Calculated properties

Crystal	Symmetry	Method	Result	experiment
RhVO4 (rhodium vanadate)	Cmcm	r2SCAN+U	density 5.02 g/cm³; energy above competing phases -25 meV/atom	-
SeTe2	P-3m1	rev-vdW-DF2	density 6.43 g/cm³; energy above competing phases 42 meV/atom; states at Fermi level 0.32 per eV per atom	-
B3C3Mg2	P63/mcm	r²SCAN	density 2.73 g/cm³; energy above competing phases 70 meV/atom; cohesive energy 5.75 eV/atom; states at Fermi level 0.11 per eV per atom	-
Os3Re	P63/mmc	GGA-PBEsol	density 22.40 g/cm³; energy above competing phases -17 meV/atom; states at Fermi level 0.59 per eV per atom	-
AsCsIrPtSi	C2221	r²SCAN	density 8.54 g/cm³; cohesive energy 4.74 eV/atom; states at Fermi level 0.283 per eV per atom	-
TaTe4S2	P1	r2SCAN+rVV10	density 5.98 g/cm³; energy above competing phases 21 meV/atom; cohesive energy 4.00 eV/atom; states at Fermi level 0.27 per eV per atom	-
monoclinic Ga2S3	Cc	r²SCAN	density 3.56 g/cm³; energy above competing phases -32 meV/atom; cohesive energy 3.70 eV/atom	density 3.7 g/cm³ (monoclinic, 298 K), cohesive energy 3.92 eV per atom (heats of formation)
V2O5 (vanadium pentoxide)	P21/m	r2SCAN+D4	density 3.49 g/cm³; energy above competing phases 50 meV/atom	V2O5 (rhombic, Pmmn): density 3.357 g/cm³ (291 K)
Tl4In3AlS8	Cc	r2SCAN+rVV10	density 5.59 g/cm³; energy above competing phases 26 meV/atom; cohesive energy 3.63 eV/atom	-
BaSiO3 (barium metasilicate)	P63/mmc	r²SCAN	density 5.49 g/cm³; energy above competing phases 191 meV/atom; cohesive energy 6.10 eV/atom	BaSiO3 (orthorhombic, P212121): density 4.399 g/cm³ (298 K)
KPd6Se8Y	Pm-3	r²SCAN	density 6.71 g/cm³; energy above competing phases 67 meV/atom; cohesive energy 3.85 eV/atom	-
weberite-type Gd3NbO7	Cmcm	r²SCAN	density 7.49 g/cm³; energy above competing phases -4 meV/atom; cohesive energy 7.05 eV/atom	-
As23GdSe24Te12	Cm	r2SCAN+rVV10	density 5.63 g/cm³; energy above competing phases 22 meV/atom; cohesive energy 2.98 eV/atom	-
Cu10MnO16P4Pd	P1	r²SCAN	density 5.12 g/cm³; energy above competing phases 159 meV/atom; cohesive energy 4.59 eV/atom	-
CaO32SSc7V7	I222	HSE	density 3.69 g/cm³; energy above competing phases 23 meV/atom	-
Ru3IrGaGe3	R3	r²SCAN	density 11.35 g/cm³; energy above competing phases 49 meV/atom; cohesive energy 5.34 eV/atom	-
BaBi2S4	C2/c	r²SCAN	density 4.70 g/cm³; energy above competing phases 112 meV/atom; cohesive energy 3.58 eV/atom	-
ZnAlBO4	Pnma	r²SCAN	density 4.52 g/cm³; energy above competing phases 42 meV/atom; cohesive energy 5.82 eV/atom	-
Sc2Si4Ti3	Pnma	r²SCAN	density 3.88 g/cm³; energy above competing phases 8 meV/atom; cohesive energy 5.39 eV/atom; states at Fermi level 0.75 per eV per atom	-
ordered CdSe0.25S0.75	R-3m	r²SCAN	density 6.20 g/cm³; energy above competing phases 92 meV/atom; cohesive energy 2.66 eV/atom	-
Cu24Dy4Na3O32Pt	Cm	r2SCAN+U	density 7.06 g/cm³; energy above competing phases 64 meV/atom	-
CuAlSeS	I212121	r2SCAN+rVV10	density 4.25 g/cm³; energy above competing phases 8 meV/atom; cohesive energy 4.26 eV/atom	-
GaLuO3	P63cm	r²SCAN	density 8.23 g/cm³; energy above competing phases 12 meV/atom; cohesive energy 6.13 eV/atom	GaLuO3 (phase not stated): density 8.8 g/cm³
C2TiV2Zn	P-6m2	r²SCAN	density 5.79 g/cm³; energy above competing phases 37 meV/atom; cohesive energy 5.71 eV/atom; states at Fermi level 0.27 per eV per atom	-
F36KNa11Rh6	P1	r²SCAN	density 3.75 g/cm³; energy above competing phases 28 meV/atom; cohesive energy 3.78 eV/atom	-
FeGa7(BAs4O16)(AsO4)5	C2	r²SCAN	density 4.13 g/cm³; energy above competing phases 15 meV/atom; cohesive energy 4.57 eV/atom	-
Hf4AgHg	P4/mmm	r2SCAN+rVV10	density 13.67 g/cm³; energy above competing phases 2 meV/atom; cohesive energy 5.26 eV/atom; states at Fermi level 0.54 per eV per atom	-
La12NaO24Sn2V	R-3	r²SCAN	density 5.83 g/cm³; energy above competing phases 79 meV/atom; cohesive energy 6.45 eV/atom	-
Al2Nb3Sc2Si2	Pnma	r²SCAN	density 4.99 g/cm³; energy above competing phases 65 meV/atom; cohesive energy 5.46 eV/atom; states at Fermi level 0.63 per eV per atom	-
Cd2N2NbTi2	R3m	r²SCAN	density 7.51 g/cm³; energy above competing phases 88 meV/atom; cohesive energy 4.96 eV/atom; states at Fermi level 0.63 per eV per atom	-
CuN21Ti27	Cm	r²SCAN	density 5.27 g/cm³; cohesive energy 6.39 eV/atom; states at Fermi level 0.437 per eV per atom	-
AgCdCuSe4Sn	I-4	r2SCAN+rVV10	density 5.77 g/cm³; energy above competing phases 24 meV/atom; cohesive energy 3.25 eV/atom	-